Simulation summary

Compound  Space group  Method  Unscreened Drude plasma energy [eV]  Smallest principal value of unscreened ħω_p [eV]  ħω of the lowest plasmon [eV]  Plasmonic quality factor −ε_1/ε_2 at 633 nm  α_s (opaque sample) [%]  Fraction of daylight transmitted by a 10-nm-thick film [%]
Sc4CuAu3  R-3m, no. 166  DFT (r2SCAN)  4.74  4.52  12.17  0.55  41  59